DFT results

According to HSE, Si-vacancy-assisted migration of Si-site B in 4H-SiC (path: the lowest for long-range travel within one plane, charge 0) (remark: a rival form or path lies close; the supercell may bias an open shell's anisotropy; not checked against measurements) has a lowest principal value of the saddle's elastic dipole less the ground state's orientation average (positive if it expands the crystal) of 3.6 eV, a middle principal value of the saddle's elastic dipole less the ground state's orientation average (positive if it expands the crystal) of 27.4 eV and a highest principal value of the saddle's elastic dipole less the ground state's orientation average (positive if it expands the crystal) of 31.7 eV.
At the GGA-PBEsol level, a 2-atom copper nucleus on clean θ-TaN(0001) (Ta-terminated) (lowest flat-lying form) shows a shortest Cu-Cu distance within the cluster of 2.65 Å, a shortest distance to a surface Ta atom of 2.51 Å, a net Bader charge on the cluster of -0.77 e, a net Hirshfeld spin moment on the cluster of 0.0 μB and an adhesion energy against the free cluster frozen in this shape (positive if bound) of 6.42 eV.
According to rev-vdW-DF2, a MeC(NMe)2 adsorbate layer on Co(0001) (1.33 nm² cell, Me-amd: N,N'-dimethylacetamidinate) (remark: a forced packing, past saturation) has a work function (4.5 per nm²) of 2.29 eV and a mean Bader charge per adsorbate (4.5 per nm²) of -0.57 e.
According to r²SCAN, a substitutional N impurity at the O site paired with a substitutional Ge impurity at the Si site in alpha-quartz SiO2 (space group P3_221) (charge 0, C1 symmetry, local vibrational mode: the only one, an asymmetric Si-N-Ge stretch, in a phonon gap) (remark: its lab check passed, but had no case like this) has an isotope shift of the harmonic wavenumber (¹⁵N in place of ¹⁴N at the defect's N) of -23.8 cm-1 and an isotope shift of the harmonic wavenumber (³⁰Si in place of ²⁸Si at a Si 1.72 Å from the defect's N) of -5.4 cm-1.
At the PBE0-D3(BJ)/SMD//B3LYP-D4 with no outer waters level, the aqueous conversion of [In(C3H4N2)2(H2O)4]³⁺ (octahedral, singlet, ligand bound by 2 ring N, protonated at ring N ×2) to [In(C3H4N2)2(H2O)5]³⁺ (pentagonal bipyramidal, singlet, ligand bound by 2 ring N, protonated at ring N ×2) (balanced by liquid water; ligand, in any protonation state: imidazole) (remark: not checked against measurements) shows a standard Gibbs energy change at 25 °C of 14.5 kJ/mol.
At the HSE06 on r²SCAN geometries level, an O atom (bonded to 3 In; 3.01 Å from the defect) at an O vacancy holding two H (charge +2; as one H on metal and a hydroxyl; the missing O was bonded to 3 In and 1 Ga; nearest metals Ga at 1.7 Å, In at 2.3 Å, In at 2.6 Å, In at 2.9 Å and In at 3.3 Å) in a-In–Ga–Zn–O with cation ratio In:Ga:Zn = 3:1:1 (remark: such values missed their lab check; a learned potential made the glass) shows a quadrupole coupling C_Q of ¹⁷O of 4.80 MHz.
According to transition-state theory on RPBE//r²SCAN+rVV10, the reaction H* + H* → H2(g) (recombinative desorption) at facing atoms of two dimer rows (Si-H and Ge-H) on otherwise bare Si(001)-(2×1) (2.36 nm² cell) (remark: r2SCAN+rVV10 missed its lab check on barriers; a bare dimer is flat rather than buckled in some state; a spin crossing wasn't calculated; a state with two lone dangling bonds may have a lower, spin-polarized form) has a log10 of the rate constant of crossing the barrier in s⁻¹ (400 °C) of -0.9, a log10 of the rate constant of crossing the barrier in s⁻¹ (600 °C) of 2.4, a log10 of the rate constant of crossing the barrier in s⁻¹ (800 °C) of 4.5 and a log10 of the rate constant of crossing the barrier in s⁻¹ (1000 °C) of 5.9.
At the PW6B95-D3(BJ)//ωB97X-D3(BJ) level, the NiCl2···N2H4 precursor complex on the gas-phase protolysis pathway to Ni(NH2NH)Cl + HCl (triplet) (remark: not checked against measurements) shows an enthalpy at 298 K relative to the separated reactants of -125.4 kJ/mol.
At the r²SCAN-D4//ωB97X-D3(BJ) level, the gas-phase dissociative electron attachment e⁻ + FeBr(CO)4 → Fe(CO)4 + Br⁻ (remark: not checked against measurements; a ground state's spin is unsure) shows a thermochemical threshold energy at 0 K of -0.67 eV.
According to PBE0-D3(BJ)//ωB97X-D3(BJ), gaseous AsMe3 (name: trimethylarsine) has a vertical ionization energy of 8.52 eV and an adiabatic ionization energy of 7.84 eV.
According to binary-encounter-Bethe (BEB) theory on Hartree-Fock orbitals with an ωB97M-V threshold, gaseous FeCp(OH) (name: (cyclopentadienyl)(hydroxo)iron) (remark: not checked against measurements; its ionization threshold is unsure; Hartree-Fock's electronic state may differ from DFT's) has a total electron-impact ionization cross section at 10 eV of 0.467 Å², a total electron-impact ionization cross section at 12 eV of 1.17 Å², a total electron-impact ionization cross section at 15 eV of 2.46 Å², a total electron-impact ionization cross section at 20 eV of 5.37 Å², a total electron-impact ionization cross section at 30 eV of 9.94 Å² and a total electron-impact ionization cross section at 50 eV of 14.0 Å².
At the GGA-PBEsol level, wurtzite GaN with Ca on 16.7% of the cation sites and Si on 16.7% of the cation sites (stress-free, one quasi-random Ga32Ca8Si8N48 cell, single domain) (remark: not checked against measurements) shows a piezoelectric constant e31 of -0.46 C/m², a piezoelectric constant e15 of -0.31 C/m² and a piezoelectric constant e31,f of a clamped film of -0.73 C/m².
At the optB88-vdW//rev-vdW-DF2 level, the surface reaction Ir(C2H4)F5_ads → IrF5_ads + C2H4_ads at the Al/Ir-terminated (110) surface of IrAl (remark: the same calculation in rev-vdW-DF2 missed its lab check; only an estimate, as no saddle converged) shows an activation barrier from the adsorbed reactant of 0.30 eV.
According to TASK, MnP-type PdSi (space group Pnma) (remark: not checked against measurements) has a ballistic conductance per area (across the (001) plane) of 0.462 ×10¹⁵ S/m², a ballistic conductance per area (across the (100) plane) of 0.629 ×10¹⁵ S/m², a ballistic conductance per area (across the (010) plane) of 0.501 ×10¹⁵ S/m², a ballistic conductance per area (across the (110) plane) of 0.548 ×10¹⁵ S/m², a ballistic conductance per area (across the (101) plane) of 0.592 ×10¹⁵ S/m² and a ballistic conductance per area (across the (011) plane) of 0.508 ×10¹⁵ S/m².
According to optB88-vdW//r²SCAN+rVV10, the reaction OH* + Hhfac → hfac* + H2O (Hhfac = hexafluoroacetylacetone (enol)) on amorphous Al2O3 with 7.2 OH/nm² (1.11 nm² cell) (remark: not checked against measurements; one patch of a glass that a learned potential made; the slab has a lower form) has a reaction energy (from the separated reactants to the adsorbed products) of -1.43 eV, a reaction energy (from the separated reactants to the separated products) of -0.07 eV and a desorption energy of the gaseous product of 1.35 eV.
According to LAK with a full core hole on r²SCAN geometries, an O atom (neighbours Ga at 1.85 Å (which has 4 O), Ga at 1.86 Å (4 O), In at 2.30 Å (6 O); 2.38 Å from the defect) at an O vacancy (charge 0; the missing O was bonded to 1 In and 3 Ga; nearest metals Ga at 1.4 Å, Ga at 1.5 Å, Ga at 2.4 Å, In at 2.4 Å and Ga at 3.2 Å) in a-In–Ga–Zn–O with cation ratio In:Ga:Zn = 1:3:2 (1 eV broadening, energy scale calibrated to ZnO's measured peak) (remark: such values missed their lab check; a learned potential made the glass) has an onset of the O K-edge absorption (where the cross-section reaches 0.25 Mb) of 532.29 eV, a centroid of the O K-edge absorption (over 528 to 548 eV) of 538.25 eV, a peak energy of the O K-edge absorption (1st of 4 peaks) of 533.6 eV, a peak energy of the O K-edge absorption (2nd of 4 peaks) of 535.8 eV, a peak energy of the O K-edge absorption (3rd of 4 peaks) of 538.1 eV and a peak energy of the O K-edge absorption (4th of 4 peaks) of 545.5 eV.
At the r²SCAN level, an O atom (bonded to 4 In; to 3 In without the defect; 3.02 Å from the defect) at interstitial H (charge -1; as H on metal; nearest metals In at 1.9 Å, In at 2.0 Å, In at 2.9 Å, In at 3.1 Å and In at 3.1 Å) in In2O3 in the amorphous state (remark: such values missed their lab check; a learned potential made the glass; usually not the lowest form at this charge) shows a quadrupole coupling C_Q of ¹⁷O of -2.68 MHz and a field-gradient asymmetry η of 0.31.
According to GGA-PBEsol, Ru at the Σ5 (210)[001] symmetric tilt grain boundary of Cu (fcc) (substituting for Cu, 3.5 solute atoms per nm²) (remark: the functionals differ on the solute's moment) has a magnetic moment of the Ru solute of 0.00 μB.
According to HISS, interstitial oxygen near the interface between amorphous Al2O3 and the underlying amorphous InGaZnO4 (5.3 Å into the amorphous InGaZnO4 from interface 2, bonded to 1 Ga + 1 O + 1 Zn at charge +2, bonded to 1 Ga + 2 In at charge -2) (remark: one site in one model; a metastable level in HSE06; not converged with the cell's size; its depth differs with its charge; the same calculation in HSE06 missed its lab check) has a transition level above valence band of amorphous InGaZnO4 (-1/-2) of 2.00 eV.
At the r²SCAN+rVV10 level, the 180° domain wall on (11-20) in R3c LiNbO3 (the Y wall, at +1% biaxial strain across the polar axis) (remark: not checked against measurements) shows a wall energy of 166.6 mJ/m², a barrier for the whole wall to move one step of 40.9 mJ/m², a field that removes the barrier for the whole wall to move at 0 K of 3.5 MV/cm, a change in polarization across the wall of 161.7 μC/cm², an expansion across the wall of -3 pm and a largest Bloch-like polar displacement in the wall of 0.03 Å.
At the DFT-LDA level, wurtzite ZnO co-doped with Na (4.17% of cation sites) and In (4.17% of cation sites) (stress-free, one quasi-random Zn44Na2In2O48 cell, single domain) (remark: not checked against measurements) shows a piezoelectric constant e33 of 1.40 C/m², a piezoelectric constant e31 of -0.68 C/m², a piezoelectric constant e15 of -0.53 C/m² and a piezoelectric constant e31,f of a clamped film of -1.45 C/m².
At the rev-vdW-DF2 level, H2O adsorbed on bare Pd(111) (coverage 0.95 per nm², intact) shows a shortest bond from adsorbate O to surface Pd of 2.36 Å.
According to rev-vdW-DF2, CH3CHCH2(ads) → CH2CHCH2(ads) + H(ads) on the Ni(111) surface (remark: not checked against measurements) has a reaction energy (each species adsorbed separately) of -0.25 eV.
At the scalar-relativistic PBE0 level, an isolated pair of neutral B atoms (lowest electronic state found, classical scattering by the repulsive part of the potential, by centre-of-mass energy) (remark: not checked against measurements) shows a momentum-transfer cross section (at 100 eV) of 0.963 Å², a momentum-transfer cross section (at 300 eV) of 0.403 Å², a momentum-transfer cross section (at 1000 eV) of 0.136 Å² and a momentum-transfer cross section (at 3000 eV) of 0.0385 Å².
According to r²SCAN + Landauer transport, Ru substituting for Co at the Σ11 (113)[1-10] symmetric tilt grain boundary in fluorite CoSi2 (1.07 solute atoms per nm²) (remark: this method missed its lab check on pure metals' clean boundaries; may not be converged) has a specific resistance added to the clean boundary's of -0.23 fΩ m², a specific resistance of 1.75 fΩ m², a mean electron reflection probability of 58.4 % and a Landauer conductance per area of 0.3334 ×10¹⁵ S/m².
At the GGA-PBEsol level, tetragonal P42/nmc Hf0.5Zr0.5O2 with Ba substituting 9.38% of the cation sites and charge-compensating vacancies on 4.69% of the O sites (stress-free, one quasi-random Zr15Hf14Ba3O61 cell) (remark: not checked against measurements; the tetragonal cell is distorted, and is tetragonal only on average) shows a mean optical permittivity of 5.24.
At the r²SCAN+rVV10 level, the etch step Cl2(g) → Cl (on a further Si) + Cl (on a further Si), with the surface's Si-Si parted (the first reaction of Cl2 near the C-Si back bond of (*Si)2CCl2; once the site has reacted with 1 Cl2; C in place of the reacting Si atom) on Cl/Si(100)-(2×1) with Cl-Si-Si-Cl dimers (1.18 nm² cell) (remark: includes the strain of a crowded layer) shows a zero-point correction to the activation barrier (from the adsorbed state) of 0.01 eV, a zero-point correction to the transition-state energy (relative to the separated reactants) of 0.01 eV, a zero-point correction to the adsorption energy before reaction of 0.01 eV and a zero-point correction to the reaction energy (from the separated reactants to the product) of 0.05 eV.
At the HISS level, near-interface oxygen vacancy in a-HfO2/a-In2O3 (1.3 Å into the amorphous In2O3 from interface 1, total charge +2, reaction: H in the O vacancy + H on a nearby anion → the vacancy + H2) (remark: one path at one site in one model; not checked against measurements) shows a reverse barrier of 0.34 eV.
At the r²SCAN+rVV10 level, one Ti atom on free-standing monolayer 1H-MoS2 with one S vacancy in the upper face, at 6% biaxial tension (where it lands from above) shows a Bader charge of Ti of 1.30 e, a Hirshfeld moment of Ti of 0.07 μB, a net spin moment of 2 μB, a shortest Ti-S distance of 2.48 Å and a shortest Ti-Mo distance of 2.57 Å.
At the r²SCAN ΔSCF level, a F interstitial in ZnGaInO4 (space group P2/m) (Ga and Zn ordered in rows, charge -1, atom: F with 1 Ga at 1.96 Å, 2 Zn at 2.02 Å and 6 O at 2.35 to 2.43 Å, part of the defect) (remark: such values missed their lab check, which had only other elements) shows a core-level F 1s binding-energy shift (relative to F on O's site at charge +1) of -2.33 eV, an initial-state part of the F 1s shift (relative to F on O's site at charge +1) of -2.64 eV and a final-state (screening) part of the F 1s shift (relative to F on O's site at charge +1) of 0.31 eV.
According to optB88-vdW//rev-vdW-DF2, the reaction 1/2 [Al(N(CH3)2)3]2(g) + CoCp(CO)2(g) + H2(g) → CoAl(s) + CH3CHCH2(g) + 3 CH3NCH2(g) + C2H4(g) + 2 CO(g) (remark: this method missed its lab check, putting depositions too far uphill) has an electronic reaction energy of 5.13 eV, a reaction free energy with each gas at 1 bar (200 °C) of 1.13 eV, a reaction free energy with each gas at 1 bar (300 °C) of 0.35 eV and a reaction free energy with each gas at 1 bar (400 °C) of -0.41 eV.
According to r²SCAN+rVV10, a C atom (bonded to 3 C and Ru; one of 2 alike) of intact adsorbed Ru(EtCp)2 on bare monoclinic ZrO2(-111) (coverage 0.75 per nm²) has a shortest bond length C-C of 1.43 Å, a longest bond length C-C of 1.50 Å, a bond length C-Ru of 2.17 Å and a height above the adsorbate-free surface's top heavy atom of 4.6 Å.